DFT results

When zinc blende BP (-1% strain applied along the [110] axis) is calculated with PBE+D3(BJ), the min. optical phonon freq. at Γ (imag. as negative) is 836.1 cm^-1.
When In2PAs [P-4m2] (+3% biaxial strain in the (001) plane) is calculated with GFN1-xTB (tight binding), the min. optical phonon freq. at Γ (imag. as negative) is 40.35 cm^-1.